First-principles data

r²SCAN-D4/SMD//B3LYP-D4 predicts that H₂O₂ oxidation of the Ge–Ge linkage of GeH₂(GeH₃)-GeH₃ (a molecular model of germanium) in water (no further explicit waters, etchant at 1 mol/L, one-step oxidation) (remark: this method missed its lab check; the change with temperature is unreliable; a closed shell was kept, though an open one is lower; B3LYP-D4 and ωB97M-V disagree, so the saddle may be misplaced; ωB97M-V's barriers for Ge and SiGe are far above those from measured etch rates) has a log10 of the Eyring rate per bond in s⁻¹ (80 °C, 1 mol/L of etchant) of -5.0.
LC-ωPBE-D3(BJ)/SMD//B3LYP-D4 predicts that the wet-chemical oxidation of the germanium–silicon bond in GeH₂F–SiH₃ (SiGe cluster model) by aqueous peracetic acid (3 further explicit waters, etchant at 1 mol/L, multistep oxidation) (remark: this method missed its lab check; the change with temperature is unreliable; ωB97M-V's barriers for Ge and SiGe are far above those from measured etch rates) has a log10 of the Eyring rate per bond in s⁻¹ (80 °C, 1 mol/L of etchant) of -5.2.